{"compound": "AgHgAsS3", "space_group": "Cc", "system": "-0.5% biaxial strain in the (001) plane", "method": "PBE+D3", "electron effective mass m* [m0]": 0.56}